Task: estimate the r²SCAN+rVV10 result for the (1 1 0) facet of Sr7Bi3O2 (I4/mmm).
Answer: surface energy 0.60 J/m2

Task: estimate the r2SCAN result for cubic boron antimonide (temperature: 300, carriers: electrons, doping: 19).
Answer: share of polar phonons in the pure crystal's scattering of electrons at 300 K 17 %, rate at which polar phonons scatter electrons in the pure crystal at 300 K 0.8 per ps, electrons' deformation potential 4.3 eV, electronic permittivity, as AMSET was given it 10.8, static permittivity, as AMSET was given it 11.4 and polar phonon's effective energy 76 meV

Task: estimate the Boltzmann equation in the hybrid HSE06 result for A-site-ordered perovskite SrCu3Sn4O12.
Answer: mean width of the phonons, as a share of their frequency, at 300 K by the Boltzmann equation in HSE06 1.09 %

Q: What does perturbation theory (r²SCAN) give for β-gallium oxide?
A: The electronic permittivity, as AMSET was given it is 3.8.

Q: What does r2SCAN give for Cu2ZnTiTe4 (P31)?
A: The shear modulus is 21 GPa and the Young's modulus is 51 GPa.

Task: estimate the r²SCAN+rVV10, for the best-conducting or the mean polarisation result for PrNdTe2 (P4/mmm) (remark: above a zero of ε1 at 2.09 eV that is too damped to count).
Answer: energy of the lowest plasmon for the best-conducting or the mean polarisation 10.31 eV

Q: What does r²SCAN, from the Fermi surface give for ZrTi2 (P6/mmm)?
A: The mean plasma frequency is 2.63 eV.

Task: estimate the r2SCAN result for Mg7Ti9N16 (R-3m).
Answer: resistivity times mean free path 30.0 10⁻¹⁶ Ω m², resistivity times mean free path, along the best axis 23.7 10⁻¹⁶ Ω m², resistivity times mean free path, along the worst axis 64.2 10⁻¹⁶ Ω m² and spin polarisation of the current, negative for the minority spin 0.00 %